r²SCAN with HSE06's shift run on melt-quenched amorphous Ge–Te–Se (31 at.% Ge, 37 at.% Te and 32 at.% Se) (remark: a learned potential made the glass; this method failed a lab check: Tauc gap, between like materials) finished: computed Tauc bandgap E_g = 0.875 eV
r2SCAN run on Hf₂MnPt (#123) finished: V_zz at the Hf nucleus = 5.02 ×10²¹ V/m², size of the Hf NMR quadrupolar coupling C_Q = 409 MHz, highest Hf NQR frequency = 87.6 MHz
r²SCAN+rVV10 run on cubic Cu₃NbS₄ (110)/antifluorite Na₂O (110) junction finished: interface dipole = 3.03 eV
r²SCAN with HSE06 band edges run on B-niobium(V) oxide, Cr at the Nb position, at the defect's most favorable μ limit finished: formation energy at the VBM for charge state +1 = -0.12 eV, formation energy at the VBM for charge state 0 = 1.66 eV, formation energy at the VBM for charge state -1 = 3.85 eV, formation energy at the VBM for charge state -2 = 6.04 eV
r²SCAN+rVV10 run on AuSbSe (#15) finished: V_zz at the Au nucleus = 26.8 ×10²¹ V/m², asymmetry parameter η of the Au EFG tensor = 0.47, size of the Au NMR quadrupolar coupling C_Q = 355 MHz, highest Au NQR frequency = 184 MHz
r2SCAN run on Sr3CaCu (P21/m) finished: V_zz at the Ca nucleus = 0.56 ×10²¹ V/m², asymmetry parameter η of the Ca EFG tensor = 0.78, size of the Ca NMR quadrupolar coupling C_Q = 0.555 MHz, highest Ca NQR frequency = 0.111 MHz, V_zz at the Cu nucleus = 3.32 ×10²¹ V/m², asymmetry parameter η of the Cu EFG tensor = 0.65
r2SCAN run on Ca₁₃Pt₂ (#2) finished: number of electrons outside the atoms per formula unit = 0.53
r²SCAN with HSE06 band edges run on Ca₃Al₂As₄ (#15), H interstitial defect, at the defect's most favorable μ limit finished: defect formation energy at mid-gap = 0.92 eV
r²SCAN+U shifted to the HSE06 gap run on double perovskite Ca₂FeReO₆ finished: n(589 nm) = 1.07
r²SCAN shifted to the HSE06 gap run on SrTiOsO6 (C2) finished: n(589 nm) at 8° from the a axis = 2.12, refractive index at 589 nm nearly normal to the ab plane = 2.21
r²SCAN with spin–orbit coupling run on NaPbCrCl6 (P-31c) finished: chromium orbital moment m_orb for S ∥ c = -0.019 μB, μ_orb of Cr (spins ∥ [1 −1 0]) = -0.019 μB
HSE06 with spin–orbit coupling run on LiLaGe₂ (#62), electron carriers finished: thermopower S with 1e+18 carriers/cm³ at 600 K = 5 uV/K, thermopower S with 1e+19 carriers/cm³ at 600 K = 5 uV/K
r2SCAN run on zirconium selenite (#14), evaluated at temperature T = 300 K finished: lattice contribution to the thermal conductivity along a within one grain of size 100 nm = 1.6 W m⁻¹ K⁻¹, lattice thermal conductivity κ_L of an individual 100 nm crystallite along the b axis = 1.3 W m⁻¹ K⁻¹, c-axis κ_ph within one 100 nm crystallite = 0.98 W m⁻¹ K⁻¹
r2SCAN run on Sc6Co5Pt (Cmmm) finished: V_zz at the Pt nucleus = 1.71 ×10²¹ V/m², asymmetry parameter η of the Pt EFG tensor = 0.98
r2SCAN run on Sc₂IrIn₈ (#123), Ir-193 Mossbauer data finished: Ir quadrupole splitting = 0.87 mm/s, V_zz at the Ir nucleus = 5.65 ×10²¹ V/m², asymmetry parameter η of the Ir EFG tensor = 0.00
r²SCAN+rVV10 run on hexagonal MoC (11-20)/trigonal SiO₂ (10-10) junction finished: shortest nearest-neighbor distance across the interface = 1.84 angstrom
r2SCAN run on HfAuSi (#12) finished: size of the Au NMR quadrupolar coupling C_Q = 120 MHz, highest Au NQR frequency = 63.0 MHz
HSE06 run on K₃Li₂GaF₉ (#164) finished: computed band-gap energy = 0.23 eV
r²SCAN with spin–orbit coupling run on Nb₄FeNi (#124) finished: orbital moment of Fe for a-axis magnetisation = 0.039 μB
HSE06 with spin–orbit coupling run on Zn₄P₆N₁₂Te (#217), free holes finished: thermopower S with 1e+18 carriers/cm³ at 300 K = 753 uV/K, thermopower S with 1e+19 carriers/cm³ at 300 K = 555 uV/K, thermopower S with 1e+20 carriers/cm³ at 300 K = 357 uV/K, thermopower S with 1e+21 carriers/cm³ at 300 K = 162 uV/K
r²SCAN with spin–orbit coupling run on Mg₂CoGa₃ (#194) finished: magnetic anisotropy energy density = 0.65 MJ/m³, magnetocrystalline anisotropy energy = 0.38 meV per magnetic atom
r2SCAN run on Nb₆PtSb (#200) finished: stiffness coefficient c44 = 55.7 GPa
r2SCAN run on Sc₂N (#166) finished: resistivity × MFP, worst axis = 149 ×10⁻¹⁶ Ω m²
HSE06 with spin–orbit coupling run on Zr₃AlC₂ MAX phase, free holes finished: thermopower S with 1e+18 carriers/cm³ at 300 K = 4 uV/K, thermopower S with 1e+19 carriers/cm³ at 300 K = 4 uV/K, thermopower S with 1e+20 carriers/cm³ at 300 K = 4 uV/K, thermopower S with 1e+21 carriers/cm³ at 300 K = 6 uV/K